First-principles data

- HBr-covered rutile TiO2(110) (3.5 HBr/nm², initially bare), surface area of 1.15 nm² per cell: r2SCAN+rVV10 (remark: from a provisional projection; sensitive to the slab's thickness) mean ICOHP of the intact back bonds to Ti before the modification (surface O bonded to 1 H of the added atoms) -6.06 eV, mean ICOHP of the intact back bonds to Ti after the modification (surface O bonded to 1 H of the added atoms) -3.74 eV